Computed values

Crystal & Symmetry & System & Theory & Remark & Relative energy (rocksalt phase = 0) [meV/atom] \\
\hline
wurtzite InSb & - & hexagonal wurtzite as starting point & r²SCAN & - & -187.1 \\
SnTe & Pm-3m & - & AM05 & doubtful: it includes the strain energy of another functional's geometry & 204.4 \\
GeTe & F-43m & - & r²SCAN & doubtful: it includes the strain energy of another functional's geometry & 266.7 \\
CsCl-type AgBr & - & - & PET-OMAD-S (machine-learned potential) & - & 188.0 \\